Calculations on NiCl2 (nickelous chloride) (space group Fd-3m, No. 227) with r2SCAN+U+rVV10 yield a formation energy of -1.04 eV per atom. Experimentally, NiCl2 (R-3m) has a formation enthalpy of -305.3 kJ/mol (298 K).
Calculations on NiTeO4 (space group P2_1/c, No. 14) (start: HSE06) with G0W0 from HSE06 yield a band gap by G0W0 from HSE06 of 3.33 eV, a least direct gap within one spin by G0W0 from HSE06 of 3.36 eV, a splitting of the conduction edge between the spins by G0W0 from HSE06 of 0.00 eV and a splitting of the valence edge between the spins by G0W0 from HSE06 of 0.00 eV.
With r2SCAN+D4, we obtain for Bi2Po2S(0001) surface (space group R-3m, No. 166) a surface energy of 0.14 J/m².
With r²SCAN, we obtain for SiB2CS2 (space group P3m1, No. 156) a volume of 13.2 Å³ per atom.
Calculations on FeInHf2O6 (space group P6/mmm) with r2SCAN+U (remark: the magnetic order is undecided) yield a largest atomic moment of 4.01 μB, a magnetisation of 0.34 T, a size of the spin polarisation at Fermi level of 68 % and a lead of parallel spins over the best other order of 1 meV per magnetic atom.
With r²SCAN, we obtain for Zn2SnGeP4(110) surface (space group I-4, No. 82) a surface energy of 0.85 J/m².
With r²SCAN, we obtain for ZrFe5Ge (space group P6_3/mmc, No. 194) a formation energy of -0.06 eV per atom.
Calculations on MgCd2FeSn2O8 (space group P222_1, No. 17) (double counting: following, bands: pbesol, kelvin: 600) with PBEsol+DMFT at 600 K yield a magnetic ions' share of the states at the poorer edge of the gap by DMFT, taken as 0 if there is no gap or a wide band sets it of 5 %.
With GGA-PBEsol, we obtain for CaMgCoNi3 (space group R3m) a density of 6.00 g/cm³, an energy above competing phases of 52 meV/atom and a states at Fermi level of 1.00 per eV per atom.
With r²SCAN, we obtain for a (016)-oriented surface of CoSi (cobalt monosilicide) (space group P2_1/c, No. 14) (spin polarisation off) a surface energy of 2.14 J/m².
With r2SCAN+U, we obtain for Cu2NiCl6 (space group C2/m) a shear modulus of 16 GPa and a Young's modulus of 39 GPa.
With r²SCAN, we obtain for Y4CoSi2 (space group C2, No. 5) a density of 4.62 g/cm³, an energy above competing phases of 176 meV/atom, a cohesive energy of 4.81 eV/atom and a states at Fermi level of 0.37 per eV per atom.
Calculations on NaFeGeO4 (space group Pnma, No. 62) with HSE yield a calculated band gap of 2.87 eV.
Calculations on FeIn2Th4RuAs2O10 (space group P-4m2, No. 115) with r2SCANh yield a formation energy of -2.82 eV per atom.
With r²SCAN, we obtain for TaFe2(10-13) surface (space group P6_3/mmc, No. 194) a surface energy of 2.89 J/m².
With r²SCAN, we obtain for Ba3Zn3N4 (space group P-62m) a volume of 22.8 Å³ per atom.
Calculations on CuIn3Sb2Te2 (space group P-4m2) with HSE yield a calculated least direct gap of 0.56 eV.
With r²SCAN, we obtain for ThMnFeGa2 (space group I-4m2, No. 119) a formation energy of -0.34 eV per atom.
With r²SCAN, we obtain for Mg2V3S5 (space group C2/m, No. 12) a magnetic moment of 0.00 μB per atom.
With r2SCAN+DMFT at 600 K, paramagnetic, we obtain for CaMn2F6 (space group Immm, No. 71) (double counting: following, bands: r2scan, kelvin: 600) a gap of the paramagnet by DMFT of 7.4 eV, a paramagnet's largest lasting local moment along one axis by DMFT of 4.94 μB and a largest instantaneous local moment along one axis by DMFT of 4.94 μB.
With HSE, we obtain for BeB2C2 (space group P-3m1, No. 164) a calculated band gap of 2.29 eV.
With r2SCAN+rVV10, we obtain for In2TeS5 (space group P-3m1) a formation energy of -0.28 eV per atom.
Calculations on CrGe2 (space group P4/mmm) with r²SCAN yield a largest atomic moment of 2.17 μB, a magnetisation of 0.00 T, a size of the spin polarisation at Fermi level of 0.00 % and a lead of parallel spins over the best other order of -27 meV per magnetic atom.
Calculations on CoF2 (space group P42/mnm) with HSE yield a calculated least direct gap of 5.05 eV and a density of 4.54 g/cm³. When it is measured, the density is 4.46 g/cm³ (298 K).